compound, space group, theory, result
Ag2Sb2S5, P-1, DFT-r2SCAN, effective electron mass at 7° to the [111] direction 0.088 m0; effective mass of electrons at an angle of 7° to the crystallographic a axis 0.41 m0; effective electron mass at 13° to the [01−1] direction 1.5 m0
KZnP, P63/mmc, DFT-r2SCAN, mn* parallel to the (001) plane 0.33 m0; electron effective mass along the c axis 0.55 m0
PuOBr, P4/nmm, DFT-r2SCAN, mn* parallel to the (001) plane 4.4 m0
Cs3Pb2Cl7, I4/mmm, r²SCAN+rVV10, mn* parallel to the (001) plane 0.28 m0; electron effective mass along the c axis 6.6 m0